First-principles data

| formula | space group | system | functional | remark | result |
|---|---|---|---|---|---|
| an extra Na atom in amorphous Hf41Si11N48 | - | relaxed from the largest voids, mean over sites | r2SCAN | a learned potential made the glass | Bader charge of Na (at the easiest hop's saddle) 0.81 e; Bader volume of Na (at the easiest hop's saddle) 8.1 Å³; magnetic moment of Na (at the easiest hop's saddle) 0 μB; distance from Na to its nearest atom (at the easiest hop's saddle) 2.35 Å |
| α-cristobalite SiO2(101) with a single-silanol density of 4.9 nm⁻² | - | band of the O-H stretch of OH bonded to La and Si (one mode per cell) at the reacting site after the step La-O-H* + HfCl4 → La-O-HfCl3* + HCl (earlier: LaCp3 binds at O-H and loses Cp as CpH, then H2O replaces the grafted group's Cp with OH, releasing CpH (twice)), cell covering 1.6 square nanometres | rev-vdW-DF2 | such values missed their lab check in r2SCAN+rVV10; the product may have lower forms | harmonic wavenumber 3644 cm-1 |
| bixbyite In2O3 | Ia-3 | Al on In's site next to Mo on In's site, charge +2, spin 1/2, on the In site with 6 O at a mean 2.18 Å and the In site with 6 O at a mean 2.19 Å, about C1 symmetry, nucleus: Al with 5 O at 1.83 to 1.97 Å, part of the defect, 3.53 Å from the atom with the most spin | HSE06 | rough, as it's sensitive to the k-mesh; the isotropic part lacks core polarization | principal ²⁷Al hyperfine value (smallest in size) 3.29 MHz; principal ²⁷Al hyperfine value (middle in size) 3.35 MHz; principal ²⁷Al hyperfine value (largest in size) 4.99 MHz |
| gas-phase oxidative addition Ru(tmm)(CO)2 + H2S → RuH(tmm)(SH)(CO)2 | - | tmm: trimethylenemethane | transition-state theory with Eckart tunneling on PBE0-D3(BJ)//ωB97X-D3(BJ) | the same calculation in ωB97M-V missed its lab check on rates; needs a change of spin, so may be far slower; may be far slower at low pressure; a path in another spin may be far faster | log10 of the rate constant in cm³ molecule⁻¹ s⁻¹ (100 °C, triplet path, high-pressure limit) -27.6; log10 of the rate constant in cm³ molecule⁻¹ s⁻¹ (200 °C, triplet path, high-pressure limit) -24.4; log10 of the rate constant in cm³ molecule⁻¹ s⁻¹ (300 °C, triplet path, high-pressure limit) -22.2; log10 of the rate constant in cm³ molecule⁻¹ s⁻¹ (400 °C, triplet path, high-pressure limit) -20.7 |
| Al3Ta | I4/mmm, #139 | O–vacancy complex (O_{i}–V_{Ta}), Al3Ti-type structure | RPBE | not checked against measurements | formation energy relative to that of O's most stable site (extreme Al-rich limit, where a native defect costs no energy) 0.00 eV; formation energy relative to that of O's most stable site (extreme Ta-rich limit, where a native defect costs no energy) 0.13 eV; formation energy relative to that of O's most stable site (chemical potentials midway between their two extremes) 0.00 eV |
| the reaction SiH3N(CH3)2* → SiH2N(CH3)2* + H* on Si-terminated CoSi2(111) precovered with 9.0 Cl per nm² | - | 1.12 nm² cell | RPBE//rev-vdW-DF2 | the surface itself rearranges; the layer rearranges into a higher form than its reference, and a lower one may exist; may include a further rebuilding of the surface; the clean surface was searched harder than the layer; it binds differently on the clean surface; the clean surface's value is doubtful | energy of the transition state less that on the clean surface, both relative to the gas 1.52 eV |
| gas-phase ion-pair formation e⁻ + Zr(GeH3)(NMe2)3 → Zr(NMe2)3⁺ + GeH3⁻ + e⁻ | - | - | PBE0-D3(BJ)//ωB97X-D3(BJ) | not checked against measurements | thermochemical threshold energy at 0 K 6.45 eV |
| regular Al–O bond, near-interface, Al2O3 on Ge(001) | - | 0.9 Å into the amorphous Al2O3 from interface 1, the upper (001) face of Ge against Al2O3, total charge 0, reaction: Al-O + HF → Al-F + H-O | RPBE | one path at one site in one model; a route with other bond changes is lower; not checked against measurements | forward barrier 1.03 eV |